Calculated properties

optB88-vdW//rev-vdW-DF2 gives iodine-assisted abstraction CH3CH2OH* + I* → CH3CH2O* + HI* on Mo(110) precovered with 5.3 I per nm² (lateral cell area: 1.12 nm²) (remark: not checked against measurements; the layer rearranges into a higher form than its reference, and a lower one may exist) a surface reaction energy ΔE, each adsorbate in its own cell of 0.77 eV.
optB88-vdW//rev-vdW-DF2 predicts that the reaction Hf(CpH)(NH2)Cl2* → Hf(CpH)Cl2* + NH2* on Hf/N-terminated HfN(100) (remark: this method puts whole depositions too far uphill) has a surface reaction energy ΔE, each adsorbate in its own cell of 0.53 eV.